Calculations on GaBN2 (P-4m2) (+1% uniaxial strain along [110]) with B1WC yield a calculated lowest direct bandgap of 4.753 eV.

Measurements on BaCu2SnS4 (trigonal, P31) find a band gap of 1.96 eV. With HSE06 hybrid DFT, we obtain for CBTS (I222, no. 23) a calculated lowest direct bandgap of 2.155 eV.

Calculations on Pb7Se6Te (R3m, no. 160) with vdW-DF yield a calculated lowest direct bandgap of 1.242 eV.

Calculations on cadmium metaborate (I4/m, no. 87) (-1.2% strain applied along the [001] axis) with DD-RSH-CAM yield a calculated lowest direct bandgap of 7.140 eV.